Simulation summary

compound & system & theory & remark & result \\
\hline
bare TiN(100) & C atom (bonded to 2 H, C and Ga, and to Ti of the surface; one of 2 alike) of intact adsorbed GaEt3, coverage 0.86 per nm² & r²SCAN on r²SCAN+rVV10 geometries & the hole is probably overscreened in this small cell & Bader charge of C (with the core hole, counting its charge) -1.17 e; adsorbate's gain of Bader electrons with the core hole (which overstates the charge transfer) 0.39 \\
the Σ65 (740)[001] symmetric tilt grain boundary in diamond-cubic Si & - & r2SCAN meta-GGA & not checked against measurements & grain boundary energy 0.657 J/m²; excess volume per area 0.03 Å \\
gas-phase silylation Ir(MeCp)(chd) + SiH4 → Ir(SiH3)(chd) + MeCpH & MeCpH: 1-methylcyclopentadiene, chd: 1,3-cyclohexadiene & ωB97X-D3(BJ) & - & Ir-Si distance (new bond in the first product) 2.38 Å; Ir-Si Mayer bond order (new bond in the first product) 0.99; Hirshfeld charge on the Ir in the first product 0.13 e; H-C distance (new bond in the second product) 1.11 Å; H-C Mayer bond order (new bond in the second product) 0.92 \\
non-crystalline InGaZnO4 carrying 6.9 OH per nm² of surface & surface Zn atom (bonded to 3 O, and to O of the adsorbate; 0.9 Å below the adsorbate-free surface's top heavy atom) beside the adsorbed product of the step O-AlMeCl* + H2O → O-AlCl(OH)* + CH4 (earlier: AlMe2Cl monomer binds at O-H and loses Me as CH4), surface concentration Γ = 0.86 nm⁻² & r²SCAN ΔSCF on r²SCAN+rVV10 geometries & its lab check passed, but had no case like this; one small patch, and a learned potential made the glass; the surface is metastable, as it has a lower form; the product may have lower forms & core-level Zn 2p3/2 binding-energy shift (relative to the substrate's own line) 0.66 eV; initial-state part of the Zn 2p3/2 shift (relative to the substrate's own line) 0.33 eV; final-state (screening) part of the Zn 2p3/2 shift (relative to the substrate's own line) 0.33 eV \\